{"formula": "Sc3SiS2", "sg": "Immm", "case": "-1% biaxial strain in the (001) plane", "xc": "PBEsol", "average volume per atom [A^3/atom]": 18}